First-principles data

At the r2SCAN+U level, UBrF2 (Cmcm, No. 63) shows an average Bader charge of U of 2.32 e, an average Bader charge of Br of -0.70 e and an average Bader charge of F of -0.81 e.